gaseous Li(MeCp), name: (methylcyclopentadienyl)lithium
functional: binary-encounter-Bethe (BEB) theory on G0W0 levels//ωB97X-D3(BJ)
remark: not checked against measurements
electron energy at the peak of the ionisation cross section: 66 eV